HSEsol run on MnSe in R-3m, -2% biaxial strain in the (11-20) plane finished: theoretical energy band gap = 2.0 eV [experiment: unstrained MnSe (NaCl type, Fm-3m): band gap 2.5 eV]
MACE-MPA-0 (machine-learned potential) run on RuCo₂NiSi₄ in R3̄m, -2.4% uniaxial strain along [11-20] finished: E(ε) − E(0) = 2.370 meV/atom, σ_uniaxial (tensile > 0) = -2.836 GPa